SiO$_{2}$/strained-Si$_{0.75}$Ge$_{0.25}$(001) (in-plane lattice constant of Si), Si atom (bonded to 3 Si at 2.32 to 2.36 Å and 1 Ge at 2.39 Å; 3.8 Å from the defect's centre; 7.8 Å into the Si0.75Ge0.25 from the interface) at a Ge vacancy (charge -1; spin moment 1 μB; 7.7 Å into the Si0.75Ge0.25 from the interface) in a stack
functional: r2SCAN ΔSCF on HSE06 geometries
remark: atoms' shifts narrowly missed their lab check; one small model of the interface; the alloy is an ordered stand-in; the mean of any spin-split line; the frozen core made Si's shifts 12% too large in test molecules
ΔE$_{B}$(Si 2p) relative to the same atom in the defect-free system: -0.55 eV

SiO$_{2}$/4H-SiC (polar faces), Si atom (bonded to 3 C at 1.90 to 1.95 Å and 1 Si at 2.51 Å; 1.9 Å from the defect's centre; 3.2 Å into the 4H-SiC from the interface at the Si face (0001) of 4H-SiC) at a C vacancy (charge -2; 1.3 Å into the 4H-SiC from the interface at the Si face (0001) of 4H-SiC) in a stack
functional: HSE06 ΔSCF
remark: atoms' shifts narrowly missed their lab check; one small model of the interface; the frozen core made Si's shifts 12% too large in test molecules
ΔE$_{B}$(Si 2p) relative to the mean E$_{B}$ inside the 4H-SiC without the defect: -1.88 eV

lanthanum-doped HfO$_{2}$/SiO$_{2}$ on (001) silicon, Si atom (bonded to 2 O at 1.63 to 1.65 Å and 2 Si at 2.36 to 2.38 Å; bonded to the added O; 0.4 Å into the Si from the Si/SiO2 interface at the channel's lower face) at a Si dangling bond (backed by two Si and one O) with added OH (charge 0; 0.7 Å into the amorphous SiO2 from the Si/SiO2 interface at the channel's lower face) in a stack
functional: HSE06 ΔSCF
remark: atoms' shifts narrowly missed their lab check; one small model of the interface; the frozen core made Si's shifts 12% too large in test molecules
ΔE$_{B}$(Si 2p) relative to the same atom in the defect-free system: 0.46 eV

hafnon (hafnium silicate), Si antisite on the Hf site next to a Si antisite on the Hf site, charge -2, atom: Si with 3 O at 1.70 to 1.77 Å and 1 Si at 2.36 Å, part of the defect
functional: PBEsol ΔSCF on r2SCAN geometries
remark: such values missed their lab check; the frozen core may make Si's shifts 10 to 20% too large
Si 2p binding energy shift with respect to the pristine bulk: -0.49 eV

Si$_{3}$N$_{4}$ on polar-face Al$_{0.25}$Ga$_{0.75}$N, Si atom (bonded to 4 N at 1.70 to 1.78 Å; 3.4 Å from the defect's centre; 3.2 Å into the amorphous Si3N4 from the interface at the N face (000-1) of Al0.25Ga0.75N) at an N vacancy (charge +1; 4.0 Å into the amorphous Si3N4 from the interface at the N face (000-1) of Al0.25Ga0.75N) in a stack
functional: HSE06 ΔSCF
remark: atoms' shifts narrowly missed their lab check; one small model of the interface; the frozen core made Si's shifts 12% too large in test molecules
E$_{B}$ − ⟨E$_{B}$⟩ for Si 2p (average taken inside the amorphous Si$_{3}$N$_{4}$ without the defect): 0.41 eV

SiO$_{2}$ film on the Si(001) substrate in model 3, Si atom (bonded to 4 Si at 2.45 to 2.50 Å; 1.7 Å from the defect's centre; 3.4 Å into the Si from the interface) at a Si vacancy with added H (charge -1; 3.0 Å into the Si from the interface) in a stack
functional: HSE06 ΔSCF
remark: atoms' shifts narrowly missed their lab check; one small model of the interface; atoms move off their sites; the frozen core made Si's shifts 12% too large in test molecules
silicon 2p core-electron binding energy relative to its average inside the Si with the defect absent: -0.33 eV

cubic yttria (space group Ia$\bar{3}$, #206), Si-on-Y substitution next to a N-on-O substitution, charge 0, on the Y site with 6 O at 2.25 to 2.33 Å, atom: Si with 3 O at 1.72 to 1.73 Å and 1 N at 1.74 Å, part of the defect
functional: HSE06 ΔSCF on r2SCAN geometries
remark: such values missed their lab check; the frozen core may make Si's shifts 10 to 20% too large
Si 2p core-level shift with respect to Si_Y in the +1 charge state: -0.99 eV

amorphous SiO$_{2}$/amorphous InGaZnO$_{4}$ heterostructure, Si atom (bonded to 3 O at 1.62 to 1.65 Å and 1 Si at 2.39 Å; 1.3 Å from the defect's centre; 3.8 Å into the amorphous SiO2 from the interface) at an O vacancy (charge 0; 3.2 Å into the amorphous SiO2 from the interface) in a stack
functional: HSE06 ΔSCF
remark: atoms' shifts narrowly missed their lab check; one small model of the interface; the frozen core made Si's shifts 12% too large in test molecules
E$_{B}$ − ⟨E$_{B}$⟩ for Si 2p (average taken inside the amorphous SiO$_{2}$ without the defect): -0.90 eV

Si$_{4}$O$_{5}$N$_{2}$ on (001)-oriented Si, Si atom (bonded to 1 O at 1.61 Å, 1 H at 1.80 Å and 2 Si at 2.35 to 2.39 Å; 2.0 Å from the defect's centre; 1.0 Å into the Si from the interface) at a regular Si-Si bond with added F (charge +1; 0.9 Å into the Si from the interface) in a stack
functional: HSE06 ΔSCF
remark: atoms' shifts narrowly missed their lab check; one small model of the interface; the frozen core made Si's shifts 12% too large in test molecules
ΔE$_{B}$(Si 2p) relative to the same atom in the defect-free system: 1.35 eV

HfO$_{2}$ on (001)-oriented Si, Si atom (bonded to 1 O at 1.72 Å and 2 Si at 2.40 to 2.42 Å; 2.1 Å from the defect's centre; 0.3 Å into the Si from the interface) at an O vacancy with added 2 H (charge +2; 1.4 Å into the amorphous HfO2 from the interface) in a stack
functional: HSE06 ΔSCF
remark: atoms' shifts narrowly missed their lab check; one small model of the interface; the passivant doesn't stay bonded at the defect; the frozen core made Si's shifts 12% too large in test molecules
ΔE$_{B}$(Si 2p) relative to the same atom in the defect-free system: -0.49 eV

baddeleyite (zirconium dioxide), Ta-on-Zr substitution next to a Si-on-Zr substitution, charge +1, atom: Si with 4 O at 1.64 to 1.71 Å, part of the defect
functional: PBEsol ΔSCF on r2SCAN geometries
remark: such values missed their lab check; the frozen core may make Si's shifts 10 to 20% too large
Si 2p core-level shift with respect to Si_Zr in the 0 charge state: 0.05 eV

SiO2 on Si0.5Ge0.5(001) strained to Si, Si atom (bonded to 3 O at 1.62 to 1.65 Å and 1 Si at 2.63 Å; 1.4 Å from the defect's centre; 3.3 Å into the amorphous SiO2 from the interface) at an O vacancy (charge 0; 3.0 Å into the amorphous SiO2 from the interface) in a stack
functional: HSE06 ΔSCF
remark: atoms' shifts narrowly missed their lab check; one small model of the interface; the alloy is an ordered stand-in; the frozen core made Si's shifts 12% too large in test molecules
ΔE$_{B}$(Si 2p) relative to the same atom in the defect-free system: -0.67 eV